DFT-r2SCAN gives Co2PdSi6 in P-3m1 a DOS within ~0.2 eV of EF of 0.233 states/eV per atom.
WC gives HfSi in Cmmm (on the lattice of TiSi) a DOS within ~0.2 eV of EF of 0.324 states/eV per atom and an average Fermi velocity of 6.798 10⁵ m/s.
TPSS gives W7Mo in P-4m2 (-2% uniaxial strain along [110]) (remark: doubtful) a DOS within ~0.2 eV of EF of 0.403 states/eV per atom.
DFT-PBE predicts that TaRuCo2 in P4/mmm has a DOS within ~0.2 eV of EF of 1.067 states/eV per atom, an average Fermi velocity of 3.147 10⁵ m/s, a G_VRH of 127.4 GPa, a Hill Young's modulus EH of 327.7 GPa, a C11 of 365.6 GPa and a C12 of 231.8 GPa.